Simulation summary

| Compound | Symmetry | System | Theory | Result |
|---|---|---|---|---|
| Ba$_{2}$MnTcO$_{6}$ | #139 | - | PBE+U | net magnetic moment 0.00 μB/atom |
| In$_{2}$SeS | #187 | - | PBE+D3(BJ) | volume 27.9 Å³/atom |
| ZnGeO$_{2}$ | #36 | - | HSE06@PBE | theoretical smallest direct gap 3.025 eV |
| Al$_{3}$B$_{5}$N$_{6}$P$_{2}$ | #156 | - | r2SCAN+rVV10 | lattice constant a 2.950 Å; lattice constant c 27.89 Å; density 2.220 g/cm³; mean distance to the nearest neighbour 1.706 Å |
| SnTiNb$_{2}$S$_{8}$ | #156 | - | r2SCAN+D3(BJ)-ATM | formation energy -1.14 eV/atom |
| Sn$_{2}$ZrTiO$_{6}$ | #38 | fixed Pb$_{2}$ZrTiO$_{6}$ cell | DFT-PBE | mean distance to the nearest neighbour 2.005 Å; mean distance from the Sn site to its 8 nearest neighbours 2.689 Å |
| Pb2InTaO6 | I4/m | - | HSE06@PBE | theoretical smallest direct gap 3.484 eV |
| AsNbO4 | Cmmm | on the lattice of SbNbO4 | DFT-PBE | hole mass (harmonic mean over directions) 1.736 m_e |
| Ho5Ni2Bi | I4/mcm | - | DFT-PBE | formation energy -0.47 eV/atom |
| Ta$_{2}$CrMoP$_{4}$ | #6 | - | PET-OMat-S (machine-learned potential) | bulk modulus 141 GPa |
| Sc$_{2}$Ge$_{2}$Se$_{5}$ | #164 | - | rev-vdW-DF2 | mean electron effective mass 0.24 m_e |
| NbNBr | Pmn21 | +1.5% uniaxial strain along [100], other dimensions held | DFT-r2SCAN | density of states within about 0.2 eV of the Fermi level 0.423 states/eV per atom |